DFT results

the Mg2Ge3O8(100) surface (space group C2/m, #12) (outermost layer Mg, subsurface 4 O) was studied in r2SCAN, where its outer atoms move out from slab middle (Mg) equals -0.52 Å.
Within r2SCAN, the Hf4CuSi4(112) surface (space group C2/m, #12) (outermost layer Si, subsurface HfSi) is found to have an outer atoms move out from slab middle (Si) of 0.07 Å.